| Compound | System | Theory | Remark | Lower bound on the uptake rate on W(110) relative to that on Si$_{3}$N$_{4}$ at 350 °C, as log10 | Upper bound of log_10(r_W(110)/r_Si$_{3}$N$_{4}$), r = uptake rate, at 350 °C |
|---|---|---|---|---|---|
| adsorbate-free W(110) against non-crystalline Si$_{3}$N$_{4}$ with 4.3 NH$_{2}$ and 4.3 NH per square nanometre | initial uptake of bis(cyclopentadienyl)dimethylhafnium after the inhibitor butanal (100 Pa; a layer with a one-molecule gap in each cell wherever it stays), gas-phase precursor at a pressure of 10 Pa | transition-state theory on optB88-vdW//r2SCAN+rVV10 (no better than guessing on published processes) | r2SCAN+rVV10 missed its lab check on sticking probabilities; first steps on ideal surfaces, not a film's selectivity; one patch of a glass that a learned potential made; the limits are for a further step that takes 1 s or no time; the slab has a lower form; this approach missed its lab check on selectivity; uptake on W(110) is rough | 1.4 | 4.3 |